Q: What does PET-OMAD-S (machine-learned potential) give for Hg3Se2Te (P3m1) (remark: without LO-TO splitting)?
A: The highest optical phonon frequency at Γ is 172 cm⁻¹.

Q: What does DFT-r2SCAN give for CdSiN$_{2}$ (I$\bar{4}$2d) (under 5 GPa) (remark: without LO-TO splitting)?
A: The highest optical phonon frequency at Γ is 946 cm⁻¹.

Q: What does DFT-PBEsol give for PdNiB$_{2}$ (Pmn2$_{1}$) (remark: without LO-TO splitting)?
A: The highest optical phonon frequency at Γ is 766 cm⁻¹.

Q: What does DFT-PBEsol give for TaWTiC$_{3}$ (R3) (remark: without LO-TO splitting)?
A: The highest optical phonon frequency at Γ is 573 cm⁻¹.

Q: What does r2SCAN+D3(BJ) give for CuAu-ordered CuAlSe2 (P-4m2) (-1.6% uniaxial strain along [110]) (remark: without LO-TO splitting)?
A: The highest optical phonon frequency at Γ is 380 cm⁻¹.

Q: What does DFT-PBEsol give for HfSiC$_{2}$ (Pmc2$_{1}$) (remark: without LO-TO splitting)?
A: The highest optical phonon frequency at Γ is 850 cm⁻¹.

Task: estimate the PET-OMat-S (machine-learned potential) result for Ta$_{2}$CrFe (Fm$\bar{3}$m) (biaxially strained by +2% in the (001) plane) (remark: without LO-TO splitting).
Answer: highest optical phonon frequency at Γ 278 cm⁻¹

Task: estimate the r2SCAN+D3(BJ) result for ZrSn$_{2}$S$_{4}$Se$_{2}$ (P3m1) (-3% [11$\bar{2}$0] uniaxial strain) (remark: without LO-TO splitting).
Answer: highest optical phonon frequency at Γ 359 cm⁻¹